First-principles data

CuPtSbS3 (P2_12_12_1)
functional: r²SCAN
net magnetization: 0.00 μ_B/atom

Ag (silver)
functional: r²SCAN
net magnetization: 0.00 μ_B/atom

Ge2Se3 (R-3m)
functional: optB86b-vdW
net magnetization: 0.00 μ_B/atom

RbRhBi3 (I4mm)
functional: r2SCAN+rVV10
net magnetization: 0.00 μ_B/atom

Sc3Co2Ge3 (Cmcm)
functional: r²SCAN
net magnetization: 0.00 μ_B/atom

ZnN2H4Te (P2_1)
functional: r2SCAN+D4
net magnetization: 0.00 μ_B/atom

Y4PtIn (F-43m)
functional: r²SCAN
net magnetization: 0.00 μ_B/atom

Ag5Ga (C2/m)
functional: OFR2
net magnetization: 0.00 μ_B/atom

Gd5Te7 (C2/m)
functional: r²SCAN
remark: the magnetic order is undecided
net magnetization: 0.59 μ_B/atom

D019 Fe3Ge (P63/mmc)
functional: r²SCAN
net magnetization: 1.91 μ_B/atom
lab value: saturation moment per atom = 1.43 μB (Ni3Sn type)

SrCuScTe3 (Cmcm)
functional: r²SCAN
net magnetization: 0.00 μ_B/atom

Ag2CuMnO4 (C2/m)
functional: r2SCAN+U
remark: the magnetic order is undecided
net magnetization: 0.00 μ_B/atom

LiGd2RuO6 (P21/c)
functional: r²SCAN
net magnetization: 0.00 μ_B/atom

NiTi2O2(PO4)2 (P2_1/c)
functional: r2SCAN+U
remark: the magnetic order is undecided
net magnetization: 0.13 μ_B/atom

ThRh2In2 (Cmc2_1)
functional: r²SCAN
net magnetization: 0.00 μ_B/atom

Cd3TeS2 (Fdd2)
functional: r2SCAN+rVV10
net magnetization: 0.00 μ_B/atom